First-principles data

DFT-r2SCAN run on interstitial H near the monoclinic HfO2(001)/amorphous SiO2 interface, m-HfO2 side, d = 4.7 Å from interface 1, q = +1: bonded to 1 O, q = -1: bonded to 3 Hf (remark: one site in one model; a metastable level in HSE06; the H stays a proton, with its electrons on the stack's own atoms; the same calculation in HSE06 missed its lab check) finished: height of the +1/0 charge-state transition level above the valence band maximum of monoclinic HfO2 = 4.48 eV, height of the 0/-1 charge-state transition level above the valence band maximum of monoclinic HfO2 = 1.97 eV